DFT results

WC run on Tl2O (thallium(I) oxide), two-dimensional crystal finished: wavenumber of the lowest-lying optical phonon at the Brillouin zone centre (negative if imaginary) = 42.47 1/cm
HSE06 run on rhombohedral Sc4Co3 intermetallic in No. 166 finished: wavenumber of the lowest-lying optical phonon at the Brillouin zone centre (negative if imaginary) = 135.5 1/cm
WC run on MgHgSn2As4 in I-4 finished: wavenumber of the lowest-lying optical phonon at the Brillouin zone centre (negative if imaginary) = 35.05 1/cm
PET-OMAD-S (machine-learned potential) run on trigonal HfZr3Ti3Al intermetallic in No. 156 finished: wavenumber of the lowest-lying optical phonon at the Brillouin zone centre (negative if imaginary) = 52.00 1/cm
PBEsol run on tetragonal Ca3Sn2O7 (calcium tin oxide) in No. 139 finished: wavenumber of the lowest-lying optical phonon at the Brillouin zone centre (negative if imaginary) = -129.4 1/cm
PBEsol run on orthorhombic CsAuZnSe2 (cesium gold zinc selenide) in No. 67 finished: wavenumber of the lowest-lying optical phonon at the Brillouin zone centre (negative if imaginary) = 38.32 1/cm
PET-MAD-S 1.6+D3(BJ) (machine-learned potential) run on CO2-III in Cmce, +2.25% biaxial strain in the (010) plane, other dimensions held finished: wavenumber of the lowest-lying optical phonon at the Brillouin zone centre (negative if imaginary) = 50.85 1/cm
HSE06 run on tetragonal La3Au2 intermetallic in No. 139 (remark: doubtful: it relaxed to a cell whose proportions differ from the given one's by over 8%) finished: wavenumber of the lowest-lying optical phonon at the Brillouin zone centre (negative if imaginary) = 41.54 1/cm
rVV10 run on IrSnS4 in P2/m finished: wavenumber of the lowest-lying optical phonon at the Brillouin zone centre (negative if imaginary) = 82.92 1/cm
PET-OMAD-S (machine-learned potential) run on tetragonal W3Ge4 (tungsten germanide) in No. 139 finished: wavenumber of the lowest-lying optical phonon at the Brillouin zone centre (negative if imaginary) = 100.7 1/cm
MACE-MPA-0 (machine-learned potential) run on hexagonal Nb2Cu3Ti intermetallic in No. 194 finished: wavenumber of the lowest-lying optical phonon at the Brillouin zone centre (negative if imaginary) = 73.78 1/cm
PET-OMat-S (machine-learned potential) run on orthorhombic Ni2Ru7 intermetallic in No. 71 finished: wavenumber of the lowest-lying optical phonon at the Brillouin zone centre (negative if imaginary) = 66.56 1/cm